First-principles data

Calculations on the Cl_Cu substitutional defect at the Σ5(210)[001] STGB in fcc Cu (0.14 nm² of GB area per Cl atom, stretched perpendicular to the GB plane at 0 K, in-plane lattice parameters fixed, bicrystal of 30 sites, 3.6 Å minimum width, GBs 12 Å apart, strain measured from the undoped bicrystal length, tension taken as positive) with r²SCAN yield a normal stress σ$_n$ (ε = 18%) of 4.5 GPa, a normal stress σ$_n$ (ε = 21%) of 7.2 GPa, a normal stress σ$_n$ (ε = 24%) of 9.5 GPa and a normal stress σ$_n$ (ε = 24.75%) of 9.9 GPa.
With RPBE, we obtain for the Σ7 (321)[-111] symmetric tilt grain boundary in fcc Al (pulled along its normal at 0 K with the lateral lattice held, 52-site bicrystal 4.9 Å across at its narrowest with boundaries 14 Å apart, 450 eV cutoff, strain counted from the clean bicrystal's length, tension positive) (remark: not fully relaxed) a normal stress σ$_n$ (ε = 27%) of 5.5 GPa.